Within LAK on r²SCAN geometries, InGaZnO4 (R3m) with Nb on 11.1% of the Zn sites (1.4×10²¹ cm⁻³) (crystal with Ga and Zn in separate layers, periodic array of neutral dopants, at the undoped r2SCAN lattice, no spin-orbit coupling) (remark: not checked against measurements) is found to have an EV(doped) − EV(undoped) with the host cores aligned of -0.202 eV, a Bloch character retained by the valence band edge of 71 %, an atom-projected weight of Nb at the valence band edge EV of 0.5 %, an Ev(minority spin) − Ev(majority spin) of 0.006 eV, a CBM energy of the doped crystal relative to the pristine CBM, after alignment at the host cores of 0.011 eV and a Bloch character retained by the conduction band edge of 98 %.